First-principles data

(101) surface of α-cristobalite SiO₂ with 4.9 Q³ silanols/nm², band of the symmetric C-H stretch of CH3 bonded to C (3 modes per cell) at the reacting site after the step O-H* + Hf(OEt)4 → O-Hf(OEt)3* + EtOH, computational cell 1.6 nm² in area by r²SCAN+rVV10 (remark: such values missed their lab check in r2SCAN+rVV10; the product may have lower forms) => intensity-weighted ⟨ν̃_harm⟩ 3013 cm-1, anharmonic frequency (Morse estimate) 2885 cm-1, harmonic frequency with H replaced by D 2166 cm-1
amorphous InGaZnO4 with 6.9 OH per nm², band of the O-H stretch of hydrogen-bonded OH bonded to Ga and In (one mode per cell) at the reacting site before the step O-SiH3* + H2O → O-SiH2(OH)* + H2 (earlier: SiH3(NiPr2) binds at O-H and loses NiPr2 as HNiPr2), 1.2 nm² cell by PBEsol (remark: such values missed their lab check in r2SCAN+rVV10; one small patch, and a learned potential made the glass) => ω_harm 3139 cm-1
bare Mo(110) surface, band of the symmetric Mo-C stretch of CH3 bonded to three Mo (one mode per cell) at the reacting site after the step AlMe2(OiPr) → AlMe(OiPr)* + Me*, computational cell 1.1 nm² in area by PBEsol (remark: such values missed their lab check in r2SCAN+rVV10; the product may have lower forms) => ω_harm 399 cm-1
hydroxylated m-HfO₂(-111) with 2.3 terminal and 2.3 bridging OH groups per nm², band of the bend of OH bonded to two Hf (the highest in wavenumber of 3 such; one mode per cell) at the reacting site after the step O-H* + Si2Cl6 → O-Si(SiCl3)Cl2* + HCl (SiCl3 = trichlorosilyl), computational cell 1.3 nm² in area by PBEsol (remark: such values missed their lab check in r2SCAN+rVV10; the product may have lower forms) => ω_harm 1104 cm-1
Si(100)-(2×1), with one H on each dimer atom, band of the antisymmetric C-H stretch of CH2 bonded to C and N (3 modes per cell) at the reacting site after the step Si-H* + Hf(NEt2)4 → Si-Hf(NEt2)3* + HNEt2, 1.2 nm² cell by PBEsol (remark: the product may have lower forms) => intensity-weighted ⟨ν̃_harm⟩ 2884 cm-1
GaN (gallium(III) nitride), Sn on the Ga site complexed with B on the Ga site, charge +1, C1 symmetry, local vibrational mode: the highest of 7 by HSE06 at r²SCAN's lattice (remark: may lie within the host's longitudinal optical band) => harmonic vibrational wavenumber 794 cm-1
bare Ru(0001), band of the wag of H bonded to Ru and Si (mixed with the symmetric Ru-Si stretch of SiH bonded to three Ru; the lower in wavenumber of 2 such; one mode per cell) at the reacting site before the step Cl* + SiH3* → SiH3Cl (earlier: SiH3Cl dissociates at its bond to Cl), 1.0 nm² cell by PBEsol (remark: such values missed their lab check in r2SCAN+rVV10) => ω_harm 349 cm-1
(0001) face of beta-Si₃N₄ carrying 6.0 NH₂ sites and 6.0 NH sites per nm², band of the Si-N stretch of NH2 bonded to Hf and Si (the lower in wavenumber of 2 such; one mode per cell) at the reacting site after the step N-H* + HfBr4 → N-HfBr3* + HBr, computational cell 1.5 nm² in area by r²SCAN+rVV10 (remark: such values missed their lab check in r2SCAN+rVV10; the product may have lower forms; less sure, as it couples to atoms that were held) => ω_harm 750 cm-1, harmonic frequency with H replaced by D 722 cm-1